Q: What does r²SCAN give for sphalerite (SZn)?
A: The calculated largest spacing between adjacent energy levels near the Fermi level is 2.728 eV and the calculated HOMO-LUMO energy gap ΔEHL is 2.728 eV.
As measured, it has a band gap of 3.68 eV (zincblende, 300 K).

Task: estimate the AM05 result for O8Si3Ti in P3.
Answer: calculated largest spacing between adjacent energy levels near the Fermi level 4.246 eV and calculated HOMO-LUMO energy gap ΔEHL 4.246 eV

Q: What does r²SCAN give for Hg-site Cd (site 1 of 2) in Cl6Hg3S2Zr in P21/c (1 in 6)?
A: The calculated largest spacing between adjacent energy levels near the Fermi level is 3.058 eV and the calculated HOMO-LUMO energy gap ΔEHL is 3.058 eV.

Q: What does HSE give for a neutral vacant Te site (site 2 of 5) in CdHgTe5Zn3 in Cm (30-atom cell) (remark: doubtful: the cell, or its vacuum, may be too small for this result)?
A: The calculated largest spacing between adjacent energy levels near the Fermi level is 0.881 eV and the calculated HOMO-LUMO energy gap ΔEHL is 0.881 eV.

Task: estimate the HSE result for Ge substituting for Sb (site 6 of 8) in In3AlSb4 in Cm (1 in 16).
Answer: calculated largest spacing between adjacent energy levels near the Fermi level 0.591 eV and calculated HOMO-LUMO energy gap ΔEHL 0.000 eV

Task: estimate the HSE06+D3(BJ) result for neutral interstitial P in H4O4P2Zn in Pmma (44-atom cell) (remark: doubtful).
Answer: calculated largest spacing between adjacent energy levels near the Fermi level 2.582 eV

Task: estimate the rVV10 result for a neutral vacant Cl site (site 3 of 8) in Cl17PW6 in Imm2 (24-atom cell) (remark: doubtful: the cells may be in different spin or electronic states, so their differences needn't come from the stated change).
Answer: calculated largest spacing between adjacent energy levels near the Fermi level 0.277 eV and calculated HOMO-LUMO energy gap ΔEHL 0.000 eV

Q: What does SCAN give for ordered Mg0.25Cd0.75O in Cmmm?
A: The calculated largest spacing between adjacent energy levels near the Fermi level is 0.391 eV and the calculated HOMO-LUMO energy gap ΔEHL is 0.391 eV.

Task: estimate the HSE result for Ca4Al6O13 in I-43m.
Answer: calculated largest spacing between adjacent energy levels near the Fermi level 5.559 eV and calculated HOMO-LUMO energy gap ΔEHL 5.559 eV

Q: What does optB88-vdW give for a neutral Mg interstitial in Mg3ZnSn2O8 in Imm2 (28-atom cell)?
A: The calculated largest spacing between adjacent energy levels near the Fermi level is 0.881 eV and the calculated HOMO-LUMO energy gap ΔEHL is 0.881 eV.

Task: estimate the PBE0 result for CuH2K in I-42d.
Answer: calculated largest spacing between adjacent energy levels near the Fermi level 4.232 eV and calculated HOMO-LUMO energy gap ΔEHL 4.232 eV

Task: estimate the DD-RSH-CAM result for a neutral vacant O site (site 6 of 8) in Al2NbO8Ta in Cm (36-atom cell).
Answer: calculated largest spacing between adjacent energy levels near the Fermi level 3.459 eV, calculated HOMO-LUMO energy gap ΔEHL 3.357 eV, net spin magnetic moment per cell 2 Bohr magnetons and maximum atom-resolved spin moment 0.556 Bohr magnetons